According to r2SCAN+D3(BJ)-ATM+SOC, ScHf3C2S2 in P3m1 (remark: doubtful: it includes the strain energy of another functional's geometry) has a heat of formation of -1.60 eV per atom.

At the MACE-MPA-0 (machine-learned potential) level, ScNi8P2 in No. 12 shows an incompressibility of 177 GPa.

At the r²SCAN level, LaAlGe2 in No. 164 shows a heat of formation of -0.63 eV per atom.

At the r2SCAN+D3(BJ) level, a neutral H interstitial in CaOBr in C2/m (24-atom cell) shows a max. displacement of host atoms of 0.418 angstrom.

According to HSE12s+SOC, fluorite-type PtSn2(110) (film 6.8 angstroms in thickness) (remark: doubtful: it includes the strain energy of another functional's geometry) has a γ_surf of 0.76 J/m2.

At the r²SCAN level, Mn8GaGe3 in No. 38 shows a calculated band gap of 0.00 eV.

Experimentally, VPt3 (phase not stated) has an ordered moment of 1 μB (for V, 1.7 K, atomically ordered). At the PBEsol level, VPt3 in Pm-3m shows a D(E) averaged from about 0.4 eV below to about 0.4 eV above EF of 1.012 states/eV per atom, a spin polarization ratio near the Fermi energy of 66.96 % and a largest on-site spin moment of 1.443 Bohr magnetons.

At the PET-OMAD-S (machine-learned potential) level, a neutral N vacancy (site 1 of 3) in Ta6Nb2CN3 in P2/m (24-atom cell, from the pure elements) shows a defect formation energy of 2.81 eV.